Computed values

crystal; symmetry; case; theory; remark; base-10 logarithm of the solid solubility of fluorine at 100 °C in atoms per matrix atom; base-10 logarithm of the solid solubility of fluorine at 400 °C in atoms per matrix atom; base-10 logarithm of the solid solubility of fluorine at 800 °C in atoms per matrix atom
pentatitanium trisilicide (Ti5Si3); P63/mcm; interstitial fluorine, 1 bar F2 atmosphere, in the absence of compound formation; r2SCAN+rVV10 on rescaled r2SCAN geometries; "not checked against measurements; beyond the dilute limit, so only a formal value"; 53.9; 27.8; 15.7